formula & space group & theory & formation energy [eV per atom] \\
\hline
Li2Ga2STe3 & C2 & r²SCAN & -0.84 \\